Formula  Case  Theory  Remark  Result
amorphous Ga-Zn-O with Ga:Zn = 5:1  Ga atom (bonded to 4 O; 3.57 Å from the defect) at interstitial H (charge -1; as H on metal; nearest metals Ga at 1.7 Å, Ga at 1.8 Å, Ga at 2.8 Å, Ga at 3.0 Å and Ga at 3.6 Å)  HSE06 on r2SCAN geometries  such values missed their lab check; a learned potential made the glass; usually not the lowest form at this charge; includes a lasting rearrangement of the glass  ⁷¹Ga C_Q -20.6 MHz
a-InGaZnO4  Ga atom (bonded to 4 O; 3.19 Å from the defect) at an O vacancy (charge +2; the missing O was bonded to 1 In, 1 Ga and 2 Zn; nearest metals Zn at 1.9 Å, Ga at 2.0 Å, Zn at 2.4 Å, In at 2.5 Å and Ga at 3.2 Å)  DFT-r2SCAN  such values missed their lab check; a learned potential made the glass  ⁷¹Ga C_Q 10.4 MHz; quadrupole asymmetry parameter η 0.84